a shorted capacitor of polar (Pca21) Hf0.5Zr0.5O2 (001) between O-ended IrO2(100) electrodes, 8 cation planes thick, ordered alloy, rutile IrO2 strained to fit the film, abrupt single-domain model, polarization counted from cubic fluorite, with 1/2 O removed for each outermost cation at its top interface, polarized away from the top interface
functional: LDA on r2SCAN+rVV10 geometries
remark: the same calculation in HSE06 missed its lab check
electron injection barrier at the electrode from which the polarization points away: 1.98 eV
φ_Bn at the interface where P points from the film into the electrode: 1.05 eV
hole barrier Φ_h at the interface with negative bound polarization charge: 1.99 eV
p-type SBH (polarization into the interface): 2.91 eV

a shorted capacitor of wurtzite AlN (0001) between Ru(0001) electrodes, 8 cation planes thick, hcp Ru strained to fit the film, abrupt single-domain model, with 1/3 H added for each outermost cation at its top interface, polarized away from the top interface
functional: LDA on r2SCAN+rVV10 geometries
remark: the same calculation in HSE06 missed its lab check; sensitive to the k-mesh
electron injection barrier at the electrode from which the polarization points away: 2.67 eV
φ_Bn at the interface where P points from the film into the electrode: 2.80 eV
hole barrier Φ_h at the interface with negative bound polarization charge: 1.66 eV
p-type SBH (polarization into the interface): 1.52 eV

short-circuit capacitor model of (001) Hf₀.₅Zr₀.₅O₂ in the monoclinic P21/c structure, contacted on both sides by RuO₂(100) with O termination, 8 cation planes thick, ordered alloy, clamped to the polar phase's lattice, twofold axis a along the polar phase's long axis, rutile RuO2 strained to fit the film, abrupt single-domain model
functional: TASK on r2SCAN+rVV10 geometries
remark: the same calculation in HSE06 missed its lab check
(φ_n,top + φ_n,bottom)/2: 3.35 eV
mean VBO of the two electrode interfaces (E_F − E_V): 1.79 eV

a shorted capacitor of monoclinic (P21/c) HfO2 (001) between Ru(0001) electrodes, 8 cation planes thick, clamped to the polar phase's lattice, twofold axis a along the polar phase's long axis, hcp Ru strained to fit the film, abrupt single-domain model
functional: LDA on r2SCAN+rVV10 geometries
remark: the same calculation in HSE06 missed its lab check; the electrode is strained by up to 6.4%
(φ_n,top + φ_n,bottom)/2: 1.12 eV
mean VBO of the two electrode interfaces (E_F − E_V): 2.85 eV

short-circuited RuAl(110)/Hf₀.₅Zr₀.₅O₂(001)/RuAl(110) capacitor with a ferroelectric Pca2_1 film, 8 cation planes thick, ordered alloy, CsCl-type RuAl strained to fit the film, abrupt single-domain model, polarization counted from cubic fluorite, with 1/2 F added for each outermost cation at its top interface, polarized toward the top interface
functional: r2SCAN+rVV10
remark: the same calculation in HSE06 missed its lab check
electron injection barrier at the electrode from which the polarization points away: 1.69 eV
φ_Bn at the interface where P points from the film into the electrode: 2.18 eV
hole barrier Φ_h at the interface with negative bound polarization charge: 2.91 eV
p-type SBH (polarization into the interface): 2.43 eV

ferroelectric o-phase (Pca21) Hf₀.₅Zr₀.₅O₂ (001) layer between two grounded Mo (110) contacts, 8 cation planes thick, ordered alloy, at +1% biaxial strain, bcc Mo strained to fit the film, abrupt single-domain model, polarization counted from cubic fluorite
functional: RPBE on r2SCAN+rVV10 geometries
remark: the same calculation in HSE06 missed its lab check
φ_Bn at the interface where P points from the film into the electrode: 1.16 eV

short-circuited TiN(111)/Pca2_1-Hf₀.₅Zr₀.₅O₂(001)/TiN(111) heterostructure with each electrode terminated by its N plane, 8 cation planes thick, ordered alloy, rock-salt TiN strained to fit the film, abrupt single-domain model, polarization counted from cubic fluorite, with 1/2 H added for each outermost cation at its top interface, polarized away from the top interface
functional: HSE06 band edges on the r2SCAN+rVV10 line-up
remark: this method missed its lab check; an electrode reconstructed
electron injection barrier at the electrode from which the polarization points away: 2.45 eV
φ_Bn at the interface where P points from the film into the electrode: 4.75 eV
hole barrier Φ_h at the interface with negative bound polarization charge: 3.38 eV
p-type SBH (polarization into the interface): 1.08 eV

a shorted capacitor of tetragonal (P4mm) PbTiO3 (001) between Rh(001) electrodes, 16 cation planes thick, ending in TiO2 below and PbO above, fcc Rh strained to fit the film, abrupt single-domain model, polarized toward the top interface
functional: RPBE on r2SCAN+rVV10 geometries
remark: the same calculation in HSE06 missed its lab check
electron injection barrier at the electrode from which the polarization points away: 0.75 eV
φ_Bn at the interface where P points from the film into the electrode: 0.74 eV
hole barrier Φ_h at the interface with negative bound polarization charge: 1.03 eV
p-type SBH (polarization into the interface): 1.04 eV

bottom Mo(110) / wurtzite Al₀.₆₇Sc₀.₃₃N (0001) / top W(110) capacitor at short circuit, 8 cation planes thick, ordered alloy with zigzag chains of the rarer cation, bcc Mo and bcc W strained to fit the film, abrupt single-domain model, polarized toward the top interface
functional: RPBE on r2SCAN+rVV10 geometries
remark: the same calculation in HSE06 missed its lab check
electron injection barrier at the electrode from which the polarization points away: 0.95 eV
φ_Bn at the interface where P points from the film into the electrode: 1.35 eV
hole barrier Φ_h at the interface with negative bound polarization charge: 2.06 eV
p-type SBH (polarization into the interface): 1.67 eV

P4mm KNbO₃(001) ferroelectric capacitor with SrO-terminated SrMoO₃(001) top and bottom electrodes in short circuit, 17 cation planes thick, ending in NbO2, cubic perovskite SrMoO3 strained to fit the film, started as one domain, polarity named as it started
functional: HSE06 band edges on the r2SCAN+rVV10 line-up
remark: this method missed its lab check; the film split into two opposed domains, so its polarization and field are only means; sensitive to the k-mesh; carriers spilled into the film in r2SCAN+rVV10, so barriers and fields reflect a pinned band edge, not the interface; rough, as the potential in the film isn't linear
electron injection barrier at the electrode from which the polarization points away: -0.16 eV
φ_Bn at the interface where P points from the film into the electrode: -0.15 eV
hole barrier Φ_h at the interface with negative bound polarization charge: 3.04 eV
p-type SBH (polarization into the interface): 3.04 eV

a shorted capacitor of polar (Pca21) Hf0.5Zr0.5O2 (111) between Ru(0001) electrodes, 6 cation planes thick, ordered alloy, hcp Ru strained to fit the film, abrupt single-domain model, polarization counted from cubic fluorite, with Sn in place of all the outermost cations at its top interface, polarized away from the top interface
functional: PBEsol on r2SCAN+rVV10 geometries
remark: the same calculation in HSE06 missed its lab check; the film became distorted at an interface
electron injection barrier at the electrode from which the polarization points away: 2.18 eV
φ_Bn at the interface where P points from the film into the electrode: 1.82 eV
hole barrier Φ_h at the interface with negative bound polarization charge: 1.78 eV
p-type SBH (polarization into the interface): 2.14 eV

a shorted capacitor of wurtzite Al0.75Y0.25N (0001) between Zr-ended ZrB2(0001) electrodes, 8 cation planes thick, ordered alloy with zigzag chains of the rarer cation, AlB2-type ZrB2 strained to fit the film, abrupt single-domain model
functional: RPBE on r2SCAN+rVV10 geometries
remark: the same calculation in HSE06 missed its lab check; the electrode is strained by up to 5.6%; carriers spilled into the film in r2SCAN+rVV10, so barriers and fields reflect a pinned band edge, not the interface
electron injection barrier at the electrode from which the polarization points away: -0.72 eV
φ_Bn at the interface where P points from the film into the electrode: 1.28 eV
hole barrier Φ_h at the interface with negative bound polarization charge: 3.56 eV
p-type SBH (polarization into the interface): 1.56 eV

FE Hf₀.₅Zr₀.₅O₂(111) (Pca2_1) between (111)-oriented platinum plates with no voltage across them, 6 cation planes thick, ordered alloy, fcc Pt strained to fit the film, abrupt single-domain model, polarization counted from cubic fluorite, with Al in place of all the outermost cations and 1/2 O removed for each outermost cation at its top interface, polarized away from the top interface
functional: PBEsol on r2SCAN+rVV10 geometries
remark: the same calculation in HSE06 missed its lab check; an electrode reconstructed
electron injection barrier at the electrode from which the polarization points away: 2.10 eV
φ_Bn at the interface where P points from the film into the electrode: 2.03 eV
hole barrier Φ_h at the interface with negative bound polarization charge: 1.87 eV
p-type SBH (polarization into the interface): 1.94 eV

short-circuited TiN(111)/Pca2_1-HfO₂(001)/TiN(111) heterostructure with each electrode terminated by its Ti plane, 8 cation planes thick, rock-salt TiN strained to fit the film, abrupt single-domain model, polarization counted from cubic fluorite, with 1/2 F added for each outermost cation at its top interface, polarized away from the top interface
functional: PBEsol with a finer k-mesh on r2SCAN+rVV10 geometries
remark: the same calculation in HSE06 missed its lab check
electron injection barrier at the electrode from which the polarization points away: 1.13 eV
φ_Bn at the interface where P points from the film into the electrode: 1.11 eV
hole barrier Φ_h at the interface with negative bound polarization charge: 3.26 eV
p-type SBH (polarization into the interface): 3.28 eV